DFT results

Calculations on Zn2SiGeSe6 (R3, No. 146) (uniaxial strain ∥ [0001]: +0.75%) with DD-r²SCANH yield a theoretical smallest direct gap of 1.218 eV.

Calculations on LaYO2 (lanthanum yttrium oxide) (R-3m, No. 166) with TM yield a volume of 20.8 Å³ per atom.